First-principles data

Si on Al's site near the interface of amorphous Al2O3 on amorphous SiO2, 4.9 Å into the amorphous Al2O3 from interface 2, at a site bonded to 5 O; TASK (remark: one site in one model; a metastable level in HSE06; includes a wider rearrangement of the stack; not converged with the cell's size; the same calculation in HSE06 missed its lab check); transition level above valence band of amorphous Al2O3 (0/-1) 4.19 eV
interstitial H near the interface of Al2O3 on In0.5Ga0.5As(110), 0.1 Å into the In0.5Ga0.5As from interface 2, the lower (110) face of In0.5Ga0.5As against Al2O3, bonded to 1 As at charge +1, bonded to 1 Ga at charge -1; HSE06 (remark: one site in one model; one charge is only metastable; its depth differs with its charge; this method missed its lab check); transition level above valence band of amorphous Al2O3 (+1/-1) 3.89 eV; transition level below conduction band of amorphous Al2O3 (+1/-1) 1.54 eV